First-principles data

Formula & Symmetry & System & Method & Remark & Result \\
\hline
cubic HfMn$_4$V & F$\bar{4}$3m & - & LDA (VWN) & - & density of states within about 0.4 eV of the Fermi level 1.556 states/eV per atom; spin polarisation near the Fermi level 12.56 %; largest spin moment on one atom 0.715 μB \\
PdZrF6 & R-3 & neutral Zr vacancy, 32-atom cell & r²SCAN & doubtful: it relaxed to a cell whose proportions differ from the given one's by over 8% & density of states within about 0.4 eV of the Fermi level 0.763 states/eV per atom \\
tetragonal Ge$_2$HfTa$_2$Ti & I4mm & - & r²SCAN & - & density of states within about 0.4 eV of the Fermi level 0.488 states/eV per atom \\
trigonal Ba$_3$Cr$_2$NbO$_9$ & P$\bar{3}$m1 & - & r²SCAN & - & density of states within about 0.4 eV of the Fermi level 0.402 states/eV per atom; largest spin moment on one atom 2.162 μB \\
HfNbRh6 & P-6m2 & Ru substituting for Rh (site 2 of 2), 1 in 18 & PBEsol & - & density of states within about 0.4 eV of the Fermi level 0.848 states/eV per atom \\
cubic Pd$_3$V & Pm$\bar{3}$m & Pt$_\text{Pd}$, 1 in every 24 substituted & vdW-DF2 & - & density of states within about 0.4 eV of the Fermi level 1.053 states/eV per atom; spin polarisation near the Fermi level 71.92 %; largest spin moment on one atom 1.346 μB \\
tetragonal Al$_6$CoNi$_2$Ru$_3$ & I4/mmm & Ru$_\text{Al}^{×}$ (8-fold site), supercell size: 24 atoms & LDA & - & density of states within about 0.4 eV of the Fermi level 0.534 states/eV per atom; spin polarisation near the Fermi level -1.57 %; net spin moment of the cell 0.758 μB; largest spin moment on one atom 0.427 μB \\
trigonal Hf$_4$Se$_8$Te$_2$Zr & P3m1 & - & HSE06+D3(BJ) & - & density of states within about 0.4 eV of the Fermi level 0.119 states/eV per atom \\
Pt3TeS3Se2 & P3m1 & O substituting for S (site 1 of 3), 1 in 12 & HSE06+D3(BJ) & - & density of states within about 0.4 eV of the Fermi level 0.144 states/eV per atom \\
tetragonal GaLaRh & P4/nmm & H$_\text{i}^{×}$, supercell size: 24 atoms & SOGGA & - & density of states within about 0.4 eV of the Fermi level 0.672 states/eV per atom \\
Co7PdNi2 & P3m1 & Au substituting for Ni (site 1 of 2), 12.5% Au & PBEsol & - & density of states within about 0.4 eV of the Fermi level 0.972 states/eV per atom; spin polarisation near the Fermi level -61.77 %; net spin moment of the cell 52.92 μB; largest spin moment on one atom 1.778 μB \\
tetragonal MnNi$_3$Zn$_2$ & P4/mmm & - & PBEsol & - & density of states within about 0.4 eV of the Fermi level 0.558 states/eV per atom; spin polarisation near the Fermi level -1.88 %; largest spin moment on one atom 3.274 μB \\